{"formula": "monoclinic YLiO2", "case": "300 K", "xc": "r2SCAN", "median MFP of heat-carrying phonons [nm]": 34, "median group speed of heat-conducting phonon modes [km/s]": 3.3, "median lifetime of heat-carrying phonons [ps]": 10}